First-principles data

ωB97X-D3(BJ) gives the gas-phase protolysis Ni(CH2CHCH2)Cp + N2H4 → Ni(CH2CHCH2)(NH2NH) + CpH an entropy of activation at 298 K with respect to the free reactants (singlet channel, 1 bar standard state) of -163.4 J/(mol K) and a ΔE_ZPE (singlet TS minus separated reactants) of -7.6 kJ/mol.

B3LYP-D4/C-PCM predicts that the second transition state in the aqueous cleavage of the Si-N bond of SiF3-N(SiH3)2 (a cluster model of silicon nitride) by water (helped by H2PO4⁻) (3 further explicit waters, etchant at 1 mol/L, associative path; at this point: Si-O forms) has a length of the Si–N bond to the leaving group of 1.747 Å, a magnitude of the unstable-mode frequency of 55 cm⁻¹, a Si-O distance (forming bond) of 2.706 Å and an angle between the forming bond and the leaving-group bond of 177 °.

transition-state theory on r2SCAN+rVV10 gives the reaction P-O + H2O → P-OH + H-O of one molecule with one P-O bond in Si28B6P4O75 glass (a borophosphosilicate with Si, B and P in the atomic proportions 14:3:2) (at a representative 1.56 Å P–O bond, attacked P coordinated by 4 O, leaving O by 1 P and 1 Si, P–O–Si angle 147°) (remark: not checked against measurements; the glass is a bond-switching model; other bonds change too; may be several orders of magnitude too high; the highest of 2 saddles; the H passes by way of another atom; includes the molecule's move from another atom, where it may react more easily; a higher saddle may lie on the way; no tunnelling or back reaction) a log10 of the rate constant in s⁻¹ from the pre-reaction complex at 25 °C of -15.0.

optB88-vdW//rev-vdW-DF2 predicts that Si2H6 adsorbed on the CH2CHCH2-precovered Si-terminated CoSi2(111) surface (6.3 CH2CHCH2/nm²) (surface cell area 1.12 nm²) (remark: the same calculation in rev-vdW-DF2 missed its lab check on clean surfaces; the surface itself rearranges; the search may have missed a lower arrangement of the layer) has an adsorption energy E_ads (negative = bound) of -0.52 eV and a change in E_ads with respect to the pristine surface (positive = less strongly bound) of -0.09 eV.